compound	symmetry	functional	me* [m₀]
Cu₂InGaO₄	C2/m, No. 12	DFT (r2SCAN)	0.48
Sn₂ZnO₃	Cmm2, No. 35	PBE+D3(BJ)+U	0.49